First-principles data

compound	symmetry	case	theory	remark	result
amorphous indium gallium zinc oxide with an atomic ratio of In:Ga:Zn = 1:3:6	-	Ga atom (with a share of the trapped electrons; neighbours O at 1.84, 1.87 and 1.90 Å; nearest metal In at 2.63 Å; 1.93 Å from the defect) at an O vacancy (charge 0; the missing O was bonded to 1 In, 1 Ga and 2 Zn; nearest metals In at 1.6 Å, Ga at 1.9 Å, Zn at 2.1 Å, Zn at 2.1 Å and Zn at 3.5 Å)	HSE06 on r2SCAN geometries	such values missed their lab check; a learned potential made the glass	quadrupole coupling C_Q of ⁷¹Ga 15.2 MHz; field-gradient asymmetry η 0.65
Mo2C	Pbcn	interstitial Na	optB86b-vdW on r2SCAN geometries	not checked against measurements	solution energy (against bulk Na) 6.42 eV
GeO₂(110) (rutile, P4_2/mnm, clean surface)	-	etch step CH3Cl(g) → CH3 (on 1 O) + Cl (on 1 Ge) (CH3Cl breaking its C-Cl bond), 1.07 nm² supercell	rev-vdW-DF2//r2SCAN+rVV10	not checked against measurements; sensitive to the slab's thickness	adsorption energy before reaction (negative if bound) -0.71 eV; reaction energy (from the separated reactants to the product) -1.41 eV
Ge solute at the (10-13)[1-210] symmetrical tilt grain boundary in hcp Ru	-	solute coverage of one atom per 0.67 nm²	r²SCAN	only its sign was checked against measurements; the host has moments that may be an artifact	Rice-Wang change in the work of separation per solute atom (negative if embrittling) (solute left where the cleavage finds it) -1.42 eV; change in the work of separation per area (solute left where the cleavage finds it) -0.34 J/m²
wet chemical oxidation of the Ge-Si bond in SiGe (cluster model GeH(OH)₂-SiH₃) by HO₂⁻ in water	-	multistep oxidation in 1 M etchant with 3 extra explicit solvent waters	ωB97M-V/C-PCM//B3LYP-D4	this method missed its lab check; the change with temperature is unreliable; ωB97M-V's barriers for Ge and SiGe are far above those from measured etch rates	log10 of the Eyring rate per bond in s⁻¹ (80 °C, 1 mol/L of etchant) 5.4
low-cristobalite SiO₂(101) (single-silanol coverage: 4.9 nm⁻²)	-	band of the Si-O stretch of O bonded to B and Si (mixed with the B-O stretch of OH bonded to B and Hf; one mode per cell) at the reacting site after the step B-O-H* + HfCl4 → B-O-HfCl3* + HCl (earlier: BCl3 binds at O-H and loses Cl as HCl, then H2O replaces the grafted group's Cl with OH, releasing HCl (twice)), 1.6 nm² supercell	r2SCAN+rVV10	the product may have lower forms	mean length of the stretching bonds 1.619 Å; Cartesian force constant between the bond's two atoms (along the bond) 25.4 eV/Å²; share of the named motion in the band 35 %
intergranular diffusion of Cl along the Σ5 (001) twist grain boundary of fcc Cu	-	-	GGA-PBEsol	the same calculation in r2SCAN missed its lab check; may depend on the cell's width	migration barrier of the Cl interstitial or interstitialcy (along [310]) 0.49 eV; migration barrier of the Cl interstitial or interstitialcy (along [-130]) 0.49 eV
β-Ga2O3	C2/m	Ca on Ga's site next to a vacancy of Ga, charge -1, spin 1/2, on the Ga site with 4 O at a mean 1.84 Å and the Ga site with 6 O at a mean 2.00 Å, about C1 symmetry, nucleus: Ga with 6 O at 1.93 to 2.18 Å, 2.18 Å from the atom with the most spin	r2SCAN on HSE06 geometries	-	quadrupole coupling eQVzz/h of ⁶⁹Ga 21.2 MHz; net spin on the atom (in its Voronoi cell) 0.001 electrons
near-interface V_Al in a pseudomorphic Al₀.₂₅Ga₀.₇₅N/GaN(0001) heterostructure	-	3.5 Å inside Al₀.₂₅Ga₀.₇₅N, measured from interface 2 with the N-polar (000-1) face of GaN, bonded to 4 N	HSE	one site in one model; a metastable level; the defect moves or rebonds away from this site; this method missed its lab check; includes rebonding	vertical level above valence band of GaN (charge +3 to +2) 2.03 eV; relaxation energy after the vertical transition (charge +3 to +2) 1.17 eV; vertical level above valence band of GaN (charge +2 to +3) -0.30 eV; relaxation energy after the vertical transition (charge +2 to +3) 1.17 eV; mass-weighted displacement ΔQ between the charge states (+3/+2) 13.7 amu^½ Å
monoclinic zirconium oxide	-	defect pair of Al replacing Zr and Hf replacing Zr (AlZr–HfZr), charge 0, spin 1/2, about C1 symmetry, nucleus: Zr with 7 O at 2.05 to 2.32 Å, 2.32 Å from the atom with the most spin	HSE	a lower, rearranged state exists; the isotropic part is numerically unsure by about 3 MHz; the isotropic part lacks core polarization	isotropic ⁹¹Zr hyperfine coupling a 8.53 MHz
amorphous indium-gallium oxide (3:1 In:Ga)	-	O atom (bonded to 4 In; 3.44 Å from the defect) at an O vacancy holding one H (charge +1; as H on metal; the missing O was bonded to 3 In; nearest metals In at 2.2 Å, In at 2.5 Å, In at 2.6 Å, In at 2.8 Å and Ga at 3.0 Å)	LAK on r2SCAN geometries	such values missed their lab check; a learned potential made the glass	quadrupole coupling C_Q of ¹⁷O -1.19 MHz
nitrogen dangling bond with two Ga neighbours and one Al neighbour plus an added F atom, near the interface of Si₃N₄ grown on the polar faces of Al₀.₂₅Ga₀.₇₅N	-	1.1 Å into the Al₀.₂₅Ga₀.₇₅N from its (000-1) nitrogen-face interface with Si₃N₄ (interface 2)	HISS	one site in one model; a lower structure may be missing; the passivant doesn't stay bonded at the defect; the defect moves or rebonds away from this site; its depth differs with its charge; the same calculation in HSE06 missed its lab check	transition level above valence band of Al0.25Ga0.75N (-1/-2) 2.60 eV
rutile titania	-	defect pair of F replacing O and Mg replacing Ti (FO–MgTi), charge 0, spin 1/2, about C1 symmetry, nucleus: Ti with 5 O at 1.81 to 2.06 Å and 1 F at 2.09 Å, 2.06 Å from the atom with the most spin	r2SCAN on HSE06 geometries	this charge is never the stable one; in a test radical the isotropic part was over 25% off the all-electron value	isotropic ⁴⁷Ti hyperfine coupling a 5.20 MHz; axial ⁴⁷Ti hyperfine coupling b (A∥ = a + 2b) -0.26 MHz
pristine Rh(111) slab	-	band of the skeletal bend at CH bonded to two C and Rh (mixed with the skeletal bend at Rh bonded to two C and 9 Rh; the highest in wavenumber of 3 such; one mode per cell) at the reacting site before the step C5H5* + H* → CpH (earlier: CpH dissociates at a bond to H), 1.0 nm² supercell	rev-vdW-DF2	such values missed their lab check in r2SCAN+rVV10	harmonic wavenumber 749 cm-1
a parallel bilayer of CdI2-type ZnCl2 on GaS midway between AbbA BcA and AbbA CaB stacking	-	sites lettered from the bottom, anions in capitals, strained to a common lattice	optB86b-vdW	not checked against measurements	energy relative to AbbA BcA stacking 11.43 meV per unit cell; interlayer spacing between the facing atomic planes 3.217 Å; electrostatic potential step (vacuum above minus below) 71.9 mV
reaction Ir(MeCp)(chd)* → Ir(chd)* + (MeCp)* on Ir(111) precovered with 5.6 CO per nm²	-	1.61 nm² cell, chd: 1,3-cyclohexadiene	harmonic transition-state theory on r2SCAN+rVV10//rev-vdW-DF2	the same calculation in rev-vdW-DF2 missed its lab check on clean surfaces' barriers; any barrier to entering the layer is left out; DFT didn't follow the whole path	log10 of the reaction probability per collision from the gas (300 °C, if the layer doesn't block it) -1.6
HCl adsorbed on Si-terminated IrSi(011) (axes b < a < c) precovered with 5.1 OH per nm²	-	1.57 nm² surface supercell	RPBE//rev-vdW-DF2	the same calculation in rev-vdW-DF2 missed its lab check on clean surfaces	adsorption energy (negative if bound) -0.03 eV; change in adsorption energy from the clean surface (positive if weaker) -0.03 eV
SiH₃Cl* → SiH₂Cl* + H* step on RhSi(011) with Si termination, MnP prototype, axes b < a < c, and 15.2 F per nm² preadsorbed	-	1.58 nm² surface supercell	harmonic transition-state theory on rev-vdW-DF2	this method missed its lab check on clean surfaces' barriers; the layer has a lower arrangement that the search missed; the surface itself rearranges; counts from the reactant's rearranged layer; the top may be too high, as its layer is in a higher form than the reactant's; may include a further rebuilding of the surface; the layer is metastable; a lower path, on which other bonds change too, may exist; only an estimate, as no saddle converged; may be too fast, as any rise to the separated fragments isn't counted; a reactant or product has no intact minimum	log10 of the reaction probability per collision from the gas (300 °C, if the layer doesn't block it) -19.1
hydrogen-decorated oxygen vacancy close to the a-Al₂O₃/bixbyite-In₂O₃(001) interface	-	5.2 Å from interface 1 on the amorphous Al₂O₃ side	HSE	one site in one model; one charge is only metastable; the passivant doesn't stay bonded at the defect; the defect moves or rebonds away from this site; includes a wider rearrangement of the stack; its depth differs with its charge; this method missed its lab check	transition level above valence band of bixbyite In2O3 (+3/+2) 6.09 eV
hydroxylated monoclinic HfO2(-111), with 2.3 terminal OH and 2.3 bridging OH per nm²	-	band of the O-H stretch of OH bonded to Hf (one mode per cell) at the reacting site before the step O-H* + Si(nPr)Cl3 → O-Si(nPr)Cl2* + HCl, 1.3 nm² cell	rev-vdW-DF2	such values missed their lab check in r2SCAN+rVV10	harmonic wavenumber 3684 cm-1
cubic scandium(III) oxide	Ia-3	defect pair of Mg replacing Sc and Zr replacing Sc (MgSc–ZrSc), q = 0, Sc sites with Sc–O = 2.12 Å (×6) and Sc–O = 2.08–2.16 Å (×6), respectively	r²SCAN	-	Bader charge of O (one atom 3.6 Å from the defect's centre) -1.39 e; Bader charge of Sc (mean over 2 atoms 4.2 Å from the defect's centre) 2.07 e; Bader charge of Sc (one atom 4.8 Å from the defect's centre) 2.07 e
clean hexagonal La₂O₃(0001)	-	surface O atom (bonded to 3 La, and to C of the adsorbate; 0.4 Å above the adsorbate-free surface's top heavy atom) beside intact adsorbed acetylacetone (enol), coverage = 0.83/nm2	r2SCAN+rVV10	at best metastable, as a reacted form is lower	shortest bond length O-La 2.51 Å; longest bond length O-La 2.60 Å; bond length O-C (to the adsorbate) 1.43 Å
theta-aluminium oxide	C2/m	N replacing O (NO), O site in a shell of 3 Al, mean radius 1.79 Å, charge states +1 and 0 with net moments of 0 μB and 1 μB respectively	r²SCAN	-	mass-weighted displacement ΔQ between the charge states (+1/0) 3.27 amu^½ Å; largest displacement of an atom between the charge states (+1/0) 0.50 Å
Sr,Ta co-doped antipolar orthorhombic Pbca HfO₂ with 6.25% Sr and 12.5% Ta on the cation sites	-	zero pressure, one Hf₂₆Ta₄Sr₂O₆₄ SQS	GGA-PBEsol	not checked against measurements	energy relative to the polar Pca21 phase -13.5 meV per formula unit